Computed values

triclinic C17H16Br2N2 (P-1, no. 2)
functional: r2SCAN+rVV10
mean Bader basin volume (C): 9.6 Å³
mean Bader basin volume (H): 6.5 Å³
mean Bader basin volume (N): 11.6 Å³
mean Bader basin volume (Br): 35.8 Å³

monoclinic Ti6Ir2In intermetallic (C2/m, no. 12)
functional: DFT (r2SCAN)
mean Bader basin volume (Ti): 12.5 Å³
mean Bader basin volume (Ir): 24.1 Å³
mean Bader basin volume (In): 23.0 Å³

orthorhombic Sc2Mg3Zr3 intermetallic (Amm2, no. 38)
functional: DFT (r2SCAN)
mean Bader basin volume (Sc): 16.1 Å³
mean Bader basin volume (Mg): 11.9 Å³
mean Bader basin volume (Zr): 39.1 Å³

tetragonal NiAuGa4 intermetallic (P4/mmm, no. 123)
functional: DFT (r2SCAN)
mean Bader basin volume (Ni): 14.4 Å³
mean Bader basin volume (Au): 24.6 Å³
mean Bader basin volume (Ga): 15.3 Å³

hexagonal InZr4SiC2 (P-6m2, no. 187)
functional: DFT (r2SCAN)
mean Bader basin volume (Zr): 14.0 Å³
mean Bader basin volume (In): 29.1 Å³
mean Bader basin volume (Si): 24.1 Å³
mean Bader basin volume (C): 14.7 Å³

trigonal Mn2PdO6 (manganese palladium oxide) (P-31m, no. 162)
functional: r2SCAN+U+rVV10
mean Bader basin volume (Mn): 6.9 Å³
mean Bader basin volume (Pd): 11.2 Å³
mean Bader basin volume (O): 11.9 Å³

NASICON-type BaZr4P6O24
functional: DFT (r2SCAN)
mean Bader basin volume (Ba): 26.1 Å³
mean Bader basin volume (Zr): 10.1 Å³
mean Bader basin volume (P): 2.7 Å³
mean Bader basin volume (O): 16.9 Å³

La10Se19 (P42/n)
functional: r2SCAN+rVV10
mean Bader basin volume (La): 21.1 Å³
mean Bader basin volume (Se): 29.2 Å³

trigonal KSrMoF6 (potassium strontium molybdenum fluoride) (P-31c, no. 163)
functional: r2SCAN+U
mean Bader basin volume (K): 20.3 Å³
mean Bader basin volume (Sr): 18.3 Å³
mean Bader basin volume (Mo): 13.3 Å³
mean Bader basin volume (F): 17.9 Å³

rhombohedral Na2BiPuO6 (sodium bismuth plutonium oxide) (R3, no. 146)
functional: r2SCAN+U
mean Bader basin volume (Na): 8.7 Å³
mean Bader basin volume (Bi): 17.3 Å³
mean Bader basin volume (Pu): 13.3 Å³
mean Bader basin volume (O): 15.8 Å³

orthorhombic potassium triiodomercurate (Pna2_1, no. 33)
functional: r2SCAN+rVV10
mean Bader basin volume (K): 22.9 Å³
mean Bader basin volume (Hg): 28.2 Å³
mean Bader basin volume (I): 50.4 Å³

monoclinic BeCaSi2O6 (C2/c, no. 15)
functional: DFT (r2SCAN)
mean Bader basin volume (Ca): 12.0 Å³
mean Bader basin volume (Be): 1.4 Å³
mean Bader basin volume (Si): 2.8 Å³
mean Bader basin volume (O): 16.1 Å³

Y5Ge3 (P63/mcm)
functional: DFT (r2SCAN)
mean Bader basin volume (Y): 18.5 Å³
mean Bader basin volume (Ge): 34.9 Å³

ε-Cu3Sb (Pmmn)
functional: DFT (r2SCAN)
mean Bader basin volume (Cu): 12.4 Å³
mean Bader basin volume (Sb): 21.1 Å³

tetragonal Cu2Cr2As3O (P4/nmm, no. 129)
functional: r2SCAN+rVV10
mean Bader basin volume (Cr): 11.2 Å³
mean Bader basin volume (Cu): 13.0 Å³
mean Bader basin volume (As): 21.6 Å³
mean Bader basin volume (O): 13.2 Å³

monoclinic Cs2Mg(SCN)4·2H2O (C2/c, no. 15)
functional: r2SCAN+rVV10
mean Bader basin volume (S): 29.9 Å³

orthorhombic Hf4O (hafnium oxide) (Cmce, no. 64)
functional: DFT (r2SCAN)
mean Bader basin volume (Hf): 20.3 Å³
mean Bader basin volume (O): 9.9 Å³

orthorhombic NaNdGa4S8 (sodium neodymium gallium sulfide) (Fddd, no. 70)
functional: DFT (r2SCAN)
mean Bader basin volume (Na): 10.2 Å³
mean Bader basin volume (Nd): 19.5 Å³
mean Bader basin volume (Ga): 12.2 Å³
mean Bader basin volume (S): 29.0 Å³

GaAl2B28 (P1)
functional: DFT (r2SCAN)
mean Bader basin volume (Ga): 12.9 Å³
mean Bader basin volume (Al): 4.2 Å³
mean Bader basin volume (B): 8.0 Å³

trigonal ordered Cs0.5Na0.5OsO4 (P-3m1, no. 164)
functional: DFT (r2SCAN)
mean Bader basin volume (Cs): 35.5 Å³
mean Bader basin volume (Na): 8.3 Å³
mean Bader basin volume (Os): 14.0 Å³
mean Bader basin volume (O): 19.6 Å³

monoclinic NiCuAu4 intermetallic (C2/m, no. 12)
functional: DFT (r2SCAN)
mean Bader basin volume (Ni): 11.7 Å³
mean Bader basin volume (Cu): 11.6 Å³
mean Bader basin volume (Au): 17.6 Å³

C18H13Cl2N3OS (P-1)
functional: r2SCAN+rVV10
mean Bader basin volume (C): 9.6 Å³
mean Bader basin volume (H): 6.4 Å³
mean Bader basin volume (O): 13.0 Å³
mean Bader basin volume (N): 14.0 Å³
mean Bader basin volume (S): 24.6 Å³
mean Bader basin volume (Cl): 30.5 Å³

triclinic C18H9Cl3FeI2 (P-1, no. 2)
functional: r2SCAN+rVV10
mean Bader basin volume (Fe): 10.1 Å³
mean Bader basin volume (C): 10.3 Å³
mean Bader basin volume (H): 6.6 Å³
mean Bader basin volume (I): 43.9 Å³
mean Bader basin volume (Cl): 29.6 Å³

monoclinic WMgTe3O12 (P2, no. 3)
functional: DFT (r2SCAN)
mean Bader basin volume (Mg): 5.0 Å³
mean Bader basin volume (W): 8.8 Å³
mean Bader basin volume (Te): 10.7 Å³
mean Bader basin volume (O): 15.3 Å³

orthorhombic AlZn2PdIr2Zr3 (Amm2, no. 38)
functional: DFT (r2SCAN)
mean Bader basin volume (Zr): 13.6 Å³
mean Bader basin volume (Ir): 25.9 Å³
mean Bader basin volume (Pd): 23.2 Å³
mean Bader basin volume (Zn): 14.9 Å³
mean Bader basin volume (Al): 8.7 Å³

ZrReSi2 (Pbam)
functional: DFT (r2SCAN)
mean Bader basin volume (Zr): 13.4 Å³
mean Bader basin volume (Re): 18.6 Å³
mean Bader basin volume (Si): 15.4 Å³

trigonal rubidium indium molybdate (P-3m1, no. 164)
functional: DFT (r2SCAN)
mean Bader basin volume (Rb): 26.2 Å³
mean Bader basin volume (In): 11.4 Å³
mean Bader basin volume (Mo): 11.6 Å³
mean Bader basin volume (O): 19.0 Å³

monoclinic C4H14I6N2Pb (P2_1/c, no. 14)
functional: r2SCAN+rVV10
mean Bader basin volume (N): 13.1 Å³
mean Bader basin volume (H): 5.2 Å³
mean Bader basin volume (Pb): 26.5 Å³
mean Bader basin volume (C): 9.2 Å³
mean Bader basin volume (I): 50.7 Å³

orthorhombic Tl5SeBr2F (Cmc2_1, no. 36)
functional: r2SCAN+rVV10
mean Bader basin volume (Tl): 30.2 Å³
mean Bader basin volume (Se): 34.1 Å³
mean Bader basin volume (Br): 33.5 Å³
mean Bader basin volume (F): 15.1 Å³

tetragonal La2IrPdCu intermetallic (P4/nmm, no. 129)
functional: DFT (r2SCAN)
mean Bader basin volume (La): 22.3 Å³
mean Bader basin volume (Ir): 31.4 Å³
mean Bader basin volume (Pd): 25.2 Å³
mean Bader basin volume (Cu): 14.9 Å³

tetragonal Ti4MoCu intermetallic (P4/mmm, no. 123)
functional: DFT (r2SCAN)
mean Bader basin volume (Ti): 13.3 Å³
mean Bader basin volume (Mo): 22.0 Å³
mean Bader basin volume (Cu): 19.2 Å³

orthorhombic HoAu intermetallic (Cmcm, no. 63)
functional: DFT (r2SCAN)
mean Bader basin volume (Ho): 16.8 Å³
mean Bader basin volume (Au): 29.5 Å³